Al₆Ni₃Ti [Amm2] by MEAM (force field) (remark: doubtful: the cell and its end members may not have kept one structure) => E_mix (ref. Ti₂Al₃ and Ni₂Al₃, both I4/mmm) 11.49 meV/atom
Al₃NiTi [Cmcm] by r²SCAN (remark: doubtful: the cell and its end members may not have kept one structure) => E_mix (ref. Ti₂Al₃ and Ni₂Al₃, both I4/mmm) 153.4 meV/atom